According to r²SCAN, vacancy-mediated zinc diffusion in MoC [No. 187] (substituting for Mo, as a complex with a vacant Mo site) (remark: not checked against measurements; the host rearranges differently round the pair and the lone vacancy) has a solute–vacancy binding enthalpy at 0 K (positive when the pair is bound) of 0.50 eV.